Calculated properties

LAK on r²SCAN geometries gives an O atom (bonded to 4 Ga; 3.44 Å from the defect) at interstitial H (charge +1; as a hydroxyl; nearest metals Ga at 2.4 Å, Ga at 2.5 Å, In at 3.0 Å, Ga at 3.2 Å and Ga at 3.3 Å) in a-In-Ga-O (cation ratio In:Ga = 1:2) (remark: such values missed their lab check; a learned potential made the glass; includes a lasting rearrangement of the glass) a quadrupole coupling C_Q of ¹⁷O of 2.88 MHz.

LAK on r²SCAN geometries predicts that an O atom (bonded to 2 In, 1 Ga and 1 Zn; 3.12 Å from the defect) at interstitial H (charge +1; as a hydroxyl; nearest metals In at 2.5 Å, In at 2.5 Å, In at 2.6 Å, In at 3.1 Å and Ga at 3.3 Å) in amorphous In-Ga-Zn-O (In:Ga:Zn = 3:2:1) (remark: such values missed their lab check; a learned potential made the glass) has a quadrupole coupling C_Q of ¹⁷O of 1.87 MHz.

LAK on r²SCAN geometries gives an O atom (bonded to 4 Zn; 3.73 Å from the defect) at an O vacancy holding two H (charge +2; as one H on metal and a hydroxyl; the missing O was bonded to 1 Ga and 2 Zn; nearest metals Ga at 1.7 Å, Zn at 2.1 Å, Zn at 2.1 Å, Zn at 2.9 Å and Zn at 3.8 Å) in amorphous Ga-Zn oxide (Ga:Zn = 1:1) (remark: such values missed their lab check; a learned potential made the glass) a quadrupole coupling C_Q of ¹⁷O of 1.62 MHz.